Calculated properties

DFT (PBEsol) predicts that a (100)-oriented Ca1 Cl3 Rb1 surface [I4/mcm, no. 140] (film thickness 7.4 Å) has an E_vac − E_CBM of 2.01 eV.